First-principles data

Within ωB97X-D3(BJ), gaseous PF5 (name: phosphorus pentafluoride) is found to have a shortest distance from the central phosphorus atom to a ligand fluorine atom of 1.547 Å, a longest center-to-ligand P–F distance of 1.585 Å, a smallest fluorine–phosphorus–fluorine angle of 90 ° and a ∠(F–P–F)_max of 180 °.